GFN1-xTB (tight binding) run on B₂AsP (P4̄m2), 4 + 4 superlattice finished: cell volume per atom = 12.5 Å³/atom